First-principles data

According to r2SCAN+rVV10 and r2SCAN, α-V2O5 (space group Pmmn) has a strongest Raman line of 153 cm-1, a strongest Raman line percent of area of 30, a strongest Raman line efficiency of 2300 ×10⁻⁹ per cm per sr, a total Raman efficiency of 7700 ×10⁻⁹ per cm per sr and a mean electronic permittivity of 5.26. In experiments on it, the electronic permittivity is 4.
At the r2SCAN meta-GGA level, Al8SiO14 (space group Pmc21) shows a strongest Raman line of 60 cm-1, a strongest Raman line percent of area of 10, a strongest Raman line efficiency of 7.1 ×10⁻⁹ per cm per sr, a total Raman efficiency of 69 ×10⁻⁹ per cm per sr and a mean electronic permittivity of 2.64.
At the r2SCAN+rVV10 and r2SCAN level, Al2BiP (space group I-42d) shows a strongest Raman line of 308 cm-1, a strongest Raman line percent of area of 60, a strongest Raman line efficiency of 9800 ×10⁻⁹ per cm per sr, a total Raman efficiency of 16000 ×10⁻⁹ per cm per sr and a mean electronic permittivity of 10.62.
At the r2SCAN meta-GGA level, arsenopyrite-type RuSSb shows a strongest Raman line of 299 cm-1, a strongest Raman line percent of area of 25, a strongest Raman line efficiency of 8800 ×10⁻⁹ per cm per sr, a total Raman efficiency of 35000 ×10⁻⁹ per cm per sr and a mean electronic permittivity of 18.29.
At the r2SCAN+rVV10 and r2SCAN level, arsenic trioxide (As2O3) (space group P21) shows a strongest Raman line of 478 cm-1, a strongest Raman line percent of area of 19, a strongest Raman line efficiency of 210 ×10⁻⁹ per cm per sr, a total Raman efficiency of 1100 ×10⁻⁹ per cm per sr and a mean electronic permittivity of 3.71.
At the r2SCAN meta-GGA level, KSi2BO6 (space group P212121) shows a strongest Raman line of 393 cm-1, a strongest Raman line percent of area of 36, a strongest Raman line efficiency of 26 ×10⁻⁹ per cm per sr, a total Raman efficiency of 71 ×10⁻⁹ per cm per sr and a mean electronic permittivity of 2.45.
At the r2SCAN meta-GGA level, ordered Mg0.25Zn0.75S (space group I-42m) shows a strongest Raman line of 130 cm-1, a strongest Raman line percent of area of 34, a strongest Raman line efficiency of 19 ×10⁻⁹ per cm per sr, a total Raman efficiency of 56 ×10⁻⁹ per cm per sr and a mean electronic permittivity of 4.95.
According to r2SCAN meta-GGA, Hf3O10Sr4 (space group I4/mmm) has a strongest Raman line of 86 cm-1, a strongest Raman line percent of area of 40, a strongest Raman line efficiency of 30 ×10⁻⁹ per cm per sr, a total Raman efficiency of 74 ×10⁻⁹ per cm per sr and a mean electronic permittivity of 3.94.